First-principles data

## (001) CrAl8 surface [I4/mmm], 3.9-Å-thick slab
HSE06 results
remark: doubtful: it includes the strain energy of another functional's geometry
surface formation energy: 1.2 J/m2

## Cd6S2SeTe3 [Cm], neutral Cu interstitial, 36-atom cell
PBEsol results
maximum host-atom displacement: 0.138 angstrom

## NbOBr2 [C2], sheet, 2 layers
r²SCAN+D3(BJ) results
computed direct gap Eg,dir: 1.302 eV

## TaIr7 [Fm-3m], neutral Ta-on-Ir antisite (next to 10 Ir and 2 Ta), 32-atom cell, Ir-rich
OFR2 results
remark: doubtful: it includes the strain energy of another functional's geometry
defect formation energy: 1.6 eV

## Ca2Au4Ga3Sn [P-4m2], neutral Sn-on-Ga antisite (4-fold site), 30-atom cell
EV93 results
N(E) within ~0.4 eV of EF: 0.397 states/eV per atom

## Co2PtNiAl4 [R-3m], neutral Co vacancy defect, 32-atom supercell, referenced to the pure elements
PBEsol results
defect formation energy: 0.3 eV

## Sr3Au2In7 [C2/m]
r²SCAN+rVV10 results
formation enthalpy: -0.5 eV per atom

## TaMoN [P4/nmm]
r2SCAN results
lattice parameter a: 3.077 angstrom
c: 7.814 angstrom
observed: a = 3.081, c = 7.8 Å (Z phase, filled θ-CuTi type)

## Ga5AlN5As [P3]
LDA results
onset of the high-absorption region (α ≥ 10/μm): 3.200 eV
reflectivity R(λ = 589 nm): 23.84 %
589 nm refractive index: 2.904
extinction coefficient at 589 nm: 0.106
193 nm refractive index: 2.376
extinction coefficient at 193 nm: 1.794

## TlIn2WO3F3 [R3]
r2SCAN results
me*: 0.59 m₀

## (010) RuCoCu2Al5 surface [Imm2], 18.5-Å-thick slab
r2SCAN results
net spin moment: 0.2 μ_B/atom

## CoPtNiSi3 [R3m]
PET-OMat-S (machine-learned potential) results
atomic volume: 14 Å³ per atom

## GdIrIn [P31m], Ir-site Mn (next to 6 Gd and 3 In), 1 in every 9 substituted
r2SCAN results
ΔE_sub: 1.9 eV

## LaVO3 [R-3c]
PBEsol results
remark: not the ground state
N(E) within ~0.4 eV of EF: 0.496 states/eV per atom
spin polarisation near the Fermi level: 81.83 %
maximum site-projected spin moment: 1.375 μ_B
observed: LaVO3 (phase not stated): ordered moment 1.31 μB (for V, 4.2 K)

## half-Heusler MgNiSb [F-43m]
PBEsol+DMFT results
maximum dynamically screened moment of a d shell in the paramagnetic state: 0.052 μ_B
instantaneous d-shell moment (maximum over sites): 0.903 μ_B

## Au2GeBi2 [P-1]
r2SCAN results
atomic volume: 24 Å³ per atom

## (11-20) Ba2MgSn6 surface [P-3m1], 10.4-Å-thick slab
r2SCAN results
surface formation energy: 0.5 J/m2

## UCoP2 [P4/nmm], (100) surface, 5.5 Å film
LDA results
net spin moment: 0.4 μ_B/atom

## BaLaTi2O6 [P4/mmm], Ba-site Y, 1 in every 4 substituted
HSE06 results
ΔE_sub: 1.1 eV

## K2OsO2Cl4 [I4/mmm], Cl-site Br, 1 in every 16 substituted
r²SCAN+D3(BJ) results
ΔE_sub: 0.4 eV

## (10-11) Ta2Nb5Co6 surface [R-3m], 8.4-Å-thick slab
r2SCAN results
N(E) within ~0.2 eV of EF: 1.269 states/eV per atom

## NbSe5, free-standing 2D crystal
HSEsol results
N(E) within ~0.4 eV of EF: 0.222 states/eV per atom

## ScHf2NbO8 [I-4], neutral Sc-on-Hf antisite (8-fold site), 24-atom cell, from the pure elements
PBEsol results
defect formation energy: 2.7 eV

## Mg3IrGa3Ge2 [P31m], Al substituting for Ge, 1 in 6
PBEsol results
ΔE_sub: 0.6 eV